First-principles data

At the HSE06 with spin–orbit coupling level, ordered MgGeAs1.5P0.5 (space group C2, No. 5) shows an undoped Seebeck coefficient along the best-conducting direction at 900 K of -107 uV/K, an undoped Seebeck coefficient along the second-best conducting direction at 900 K of -318 uV/K and a Seebeck coefficient S of the undoped material at 900 K along the principal axis of lowest conductivity of -317 uV/K. According to r²SCAN with spin–orbit coupling, OsNa2O4 (space group P-62m, No. 189) (remark: The undoped crystal's own electrons and holes change the coefficient by 10 μV/K or more up to 10¹⁹ per cm³ at 600 K and up to 10²⁰ at 900 K, and the second set's often at heavier doping and lower temperature too. Those values hang on the gap, and on giving electrons and holes the same relaxation time. r2SCAN usually makes a gap too narrow. HSE06 gives these bands a gap of 1.79 eV) has an undoped Seebeck coefficient at room temperature of 895 uV/K, an undoped Seebeck coefficient at 600 K of 518 uV/K and an undoped Seebeck coefficient at 900 K of 385 uV/K. At the r²SCAN with spin–orbit coupling level, Sc2SeS2 (space group Immm, No. 71) shows an intrinsic Seebeck coefficient along the a axis at 900 K of -261 uV/K, a Sb (undoped, 900 K) of -70 uV/K and an undoped c-axis Seebeck coefficient at 900 K of 276 uV/K. According to r²SCAN with spin–orbit coupling, Ag2CuPS4 (space group I-4) has an undoped Seebeck coefficient at 900 K of -589 uV/K.